Formula	Space group	Case	Functional	Remark	Result
gaseous Ti(CF3)4	-	name: tetrakis(trifluoromethyl)titanium	G0W0@ωB97X-D3(BJ)//ωB97X-D3(BJ)	not checked against measurements	ionization energy of occupied level 1, counted from the highest, degenerate levels grouped 12.1 eV; ionization energy of occupied level 2, counted from the highest, degenerate levels grouped 12.1 eV; ionization energy of occupied level 3, counted from the highest, degenerate levels grouped 15.8 eV; ionization energy of occupied level 4, counted from the highest, degenerate levels grouped 16.4 eV; ionization energy of occupied level 5, counted from the highest, degenerate levels grouped 17.3 eV; ionization energy of occupied level 6, counted from the highest, degenerate levels grouped 19.5 eV
N on O's site near the interface of Al2SiO5 on GaN(0001)	-	0.8 Å into the amorphous Al2SiO5 from interface 1, the Ga face, (0001), of GaN against Al2SiO5, at a site bonded to 2 Al + 1 Ga	HISS	one site in one model; not converged with the cell's size; the same calculation in HSE06 missed its lab check	effective U for charge state +2 2.15 eV; effective U for charge state +1 -1.31 eV; effective U for charge state 0 1.73 eV
gas-phase ligand exchange TaH3Cp2 + AlCl3 → TaH3CpCl + AlCpCl2	-	-	ωB97X-D3(BJ)	-	entropy change at 298 K and 1 bar from the separated reactants to the singlet activated complex of step 2 of 2 -168.0 J/(mol K); zero-point vibrational energy (ZPVE) of the transition state relative to the separated reactants for singlet step 2 of 2 0.1 kJ/mol
amorphous gallium zinc oxide with an atomic Ga:Zn ratio of 5:1	-	Ga atom (with a share of the trapped electrons; neighbours O at 1.89, 1.95, 2.01 and 2.06 Å; nearest metal Ga at 2.48 Å; 1.63 Å from the defect) at an O vacancy with one H 2.9 Å away (charge -1; as H on metal; the missing O was bonded to 3 Ga; the metals nearest to the vacant site are Ga at 1.6 Å, Ga at 1.6 Å, Ga at 2.1 Å, Ga at 3.4 Å and Ga at 3.4 Å)	r2SCAN	such values missed their lab check; a learned potential made the glass; metals trap two of the electrons	C_Q (e²qQ/h) of ⁷¹Ga 19.8 MHz; quadrupolar asymmetry parameter η<sub>Q</sub> 0.71
amorphous InGaZnO_x (In/Ga/Zn molar ratio 1/1/2)	-	Zn atom (bonded to 4 O; 3.47 Å from the defect) at an O vacancy holding one H (charge -1; as H on metal; the missing O was bonded to 2 In and 2 Zn; nearest metals Zn at 1.9 Å, In at 2.1 Å, Zn at 2.7 Å, In at 3.0 Å and Ga at 3.2 Å)	r2SCAN	not checked against measurements; a learned potential made the glass; metals trap two of the electrons, and in HSE06 such forms are almost never as stable as charge +1; without the cell's charged background, about 0.2 eV higher per unit of positive charge; with the core hole its sign may differ	Zn 1s binding energy shift in the initial-state approximation, relative to the Zn mean in the pristine film -0.27 eV; change in the atom's initial-state Zn 1s binding energy on introducing the defect 0.28 eV
bond scission in TaCl<sub>5</sub>* yielding TaCl<sub>4</sub>* + Cl* on Al-terminated Al<sub>3</sub>Ta(110) after adsorption of an additional 17.2 Al atoms nm⁻²	-	1.4 nm² of surface per periodic cell	r²SCAN+rVV10//rev-vdW-DF2	the same calculation in rev-vdW-DF2 missed its lab check on clean surfaces' barriers; an adsorbed state may be short-lived; no saddle was found on the path	energy of the highest point on the proposed path relative to the adsorbed reactant 0.18 eV
α-quartz SiO2(0001) with 9.7 geminal silanols per nm², after 6.3 exchanges per nm² of OH for Cl	-	one impact of a neutral 50 eV Ar atom, incident along the normal, on a line that passes 1.52 Å from Cl 0.7 Å above the top and 1.33 Å from O 2.2 Å below the top, slab at 0 K, depths below the host's highest atom, negative above it	r²SCAN molecular dynamics	the total energy wasn't well conserved; one trajectory, not a mean	E<sub>kin</sub>,proj(t = 27 fs) 37.16 eV; E<sub>kin</sub>,proj(t = 31.9 fs) 36.34 eV; E<sub>kin</sub>,proj(t = 41.8 fs) 25.30 eV; E<sub>kin</sub>,proj(t = 49.9 fs) 19.85 eV; E<sub>kin</sub>,proj(t = 104.9 fs) 2.00 eV; E<sub>kin</sub>,proj(t = 278.9 fs) 0.36 eV
the gas-phase dissociation IrCp(vtms) → Ir(vtms) + Cp	-	vtms: vinyltrimethylsilane	r²SCAN-D4//ωB97X-D3(BJ)	not checked against measurements	BDE at 0 K 4.15 eV
pristine (010) facet of β-phase Ga<sub>2</sub>O<sub>3</sub>	-	surface O atom (bonded to 2 Ga, and to C of the adsorbate; 0.9 Å above the adsorbate-free surface's top heavy atom) beside intact adsorbed acetic acid, adsorbate coverage of 0.73 per nm²	PBEsol ΔSCF on r²SCAN+rVV10 geometries	its lab check passed, but had no case like this; the surface is metastable, as it has a lower form; at best metastable, as a reacted form is lower; a bond of the surface opens	E<sub>B</sub>(O 1s) (adsorbate-free surface E<sub>vac</sub> = 0, calibrated to one experimental line) 537.68 eV; O 1s binding energy shift relative to the substrate peak 1.26 eV
hydroxylated (0001) slab of hexagonal La<sub>2</sub>O<sub>3</sub> (OH coverage: 10.0 nm⁻²)	-	C atom (in C2H5Zn; bonded to 2 H, C and Zn) of the adsorbed product of the step O-H* + ZnEt2 → O-ZnEt* + C2H6, adsorbate coverage of 0.83 per nm²	HSE06 ΔSCF on r²SCAN+rVV10 geometries	not checked against measurements; one of several forms of this termination; the surface is metastable, as it has a lower form; the product may have lower forms; a little less sure, as it converged slowly	C 1s XPS binding-energy shift relative to C bonded to 2 H, C and Zn in gas-phase DEZn -1.98 eV
SiC	P6<sub>3</sub>mc, no. 186	(10-14) surface, 4H, 16.5-Å-thick slab, (1×1) surface cell relaxed, cut across the 0.16 Å interplanar gap, one face Si-terminated and the opposite face C-terminated	r2SCAN	may depend on the slab's thickness	E<sub>vac</sub> − E<sub>F</sub> (on the side cut with Si outermost) 5.00 eV; E<sub>vac</sub> − E<sub>F</sub> (on the side cut with C outermost) 4.67 eV
the reaction RhO(EtCp)* → RhO* + (EtCp)* on Rh(100)	-	-	optB88-vdW//rev-vdW-DF2	the same calculation in rev-vdW-DF2 missed its lab check; a bond is so stretched that an adsorbate may be little more than its pieces; further bonds break past the saddle	transition-state energy relative to the adsorbed reactant 0.50 eV
rutile TiO2	P42/mnm	Au on Ti's site, net spin 1 μB at charge -2 and 0 μB at charge -3, in a metastable form at charge -2	r2SCAN	depends on the cell's size; a lower state was found	mass-weighted atomic displacement between the relaxed -2 and -3 charge states 1.81 amu^½ Å; maximum ionic displacement between the -2 and -3 charge states 0.18 Å
Ru	Fm-3m, no. 225	under uniaxial compression along [110], all other stress components relaxed	r2SCAN	past the first instability in r2SCAN	stiffness of the softest long-wavelength acoustic mode at 8% compressive strain 113.6 GPa; stiffness of the softest long-wavelength acoustic mode at 14% compressive strain 39.8 GPa
amorphous InGaZnO_x (In/Ga/Zn molar ratio 3/1/2)	-	O atom (bonded to 2 In and 1 Ga; 3.11 Å from the defect) at an O vacancy with one H 3.6 Å away (charge -1; as H on metal; the missing O was bonded to 3 In and 1 Ga; the metals nearest to the vacant site are Zn at 1.5 Å, Ga at 1.6 Å, In at 2.5 Å, Zn at 2.8 Å and Zn at 3.5 Å)	r2SCAN	not checked against measurements; a learned potential made the glass; it may ionize in a larger cell; metals trap two of the electrons, and in HSE06 such forms are almost never as stable as charge +1; without the cell's charged background, about 0.2 eV higher per unit of positive charge; with the core hole its sign may differ	O 1s binding energy shift in the initial-state approximation, relative to the O mean in the pristine film -0.39 eV; change in the atom's initial-state O 1s binding energy on introducing the defect -0.10 eV
amorphous La<sub>2</sub>O<sub>3</sub> with one added Rh atom	-	q = -1, ensemble mean over amorphous models, lowest-energy site in each	r2SCAN	a learned potential made the glass	net Bader charge of Rh -0.43 e; total spin magnetic moment 0.0 Bohr magnetons
clean Ta(110) surface after uptake of 3.3 O atoms/nm²	-	simulation cell with a 0.92 nm² cross-section parallel to the surface	r²SCAN+rVV10	from a provisional projection	mean O-Ta ICOHP for added O bonded to 3 Ta -4.86 eV; mean O-Ta bond order (ICOBI) for added O bonded to 3 Ta 0.60
sphalerite-type CdTe	-	phosphorus interstitial	r²SCAN+rVV10	the spin is unsure; a lower state may be missing	number of unpaired electrons in the +2 charge state 1; number of unpaired electrons in the +1 charge state 0.0; number of unpaired electrons in the 0 charge state 1; number of unpaired electrons in the -1 charge state 0.0; μ_P in the PAW sphere at defect charge state q = +2 0.27 Bohr magnetons; μ_P in the PAW sphere at defect charge state q = 0 0.15 Bohr magnetons
AlN(0001) with 0.75 ML OH and 0.25 ML H<sub>2</sub>O together capping every top Al atom	-	Cl atom (bonded to Mo; one of 2 alike) of intact adsorbed MoO2Cl2, adsorbate coverage of 1.00 per nm²	HSE06 ΔSCF on r²SCAN+rVV10 geometries	not checked against measurements; the slab has an unscreened polarization field; the surface is metastable, as it has a lower form; less sure, as electrons probably drifted into a level that the hole pulls down	Cl 2p3/2 core-level shift (CLS) from the line of Cl bound to Mo in gas-phase MoO<sub>2</sub>Cl<sub>2</sub> -2.67 eV
reaction of H<sub>2</sub>F<sub>3</sub>⁻(aq) with the low-k SiOCH model cluster Si(CH<sub>3</sub>)(OH)<sub>2</sub>-OSi(OH)<sub>3</sub> that cleaves the Si–O bond	-	1 M etchant, 3 more waters treated explicitly, associative channel	r²SCAN-D4/SMD//B3LYP-D4	this method missed its lab check; in ωB97M-V/SMD it lies below a neighboring minimum, so is no barrier from that side	Gibbs free energy of the second transition state (H transfer) relative to the separated reactants at 25 °C 31.4 kJ/mol
amorphous InGaZnO_x (In/Ga/Zn molar ratio 4/1/1)	-	O atom (bonded to 1 In and 2 Ga; 2.95 Å from the defect) at an O vacancy holding one H (charge +1; as H on metal; the missing O was bonded to 2 In, 1 Ga and 1 Zn; nearest metals Ga at 1.9 Å, In at 2.3 Å, Zn at 2.5 Å, In at 2.7 Å and In at 3.9 Å)	r2SCAN	not checked against measurements; a learned potential made the glass; without the cell's charged background, about 0.2 eV higher per unit of positive charge; with the core hole its sign may differ	O 1s binding energy shift in the initial-state approximation, relative to the O mean in the pristine film 0.26 eV; change in the atom's initial-state O 1s binding energy on introducing the defect 0.01 eV
amorphous indium gallium oxide with an atomic In:Ga ratio of 1:2	-	Ga atom (bonded to 5 O; 3.37 Å from the defect) at interstitial H (charge +1; as a hydroxyl; nearest metals Ga at 2.3 Å, In at 2.7 Å, Ga at 3.1 Å, In at 3.3 Å and Ga at 3.3 Å)	r2SCAN	such values missed their lab check; a learned potential made the glass	C_Q (e²qQ/h) of ⁷¹Ga 14.7 MHz; quadrupolar asymmetry parameter η<sub>Q</sub> 0.88
Si-terminated HfSi(210) (axes b < c < a) step H<sub>2</sub>* + Br* → HBr* + H*	-	-	RPBE//rev-vdW-DF2	probably too high; no saddle, and the path may rise further	ΔE<sub>max</sub> of the proposed path vs. separately adsorbed reactants 2.06 eV
2H-WS2	P63/mmc	N on S's site next to interstitial H, 2H polytype, at the measured lattice, charge 0, C3v symmetry, local vibrational mode: the 3rd highest of 4	PBEsol	-	harmonic wavenumber 613 cm-1